CdHg4Te5 (space group I-4) was studied in MS-PBEl, where its calculated energy gap between occupied and unoccupied states equals 0.000 eV.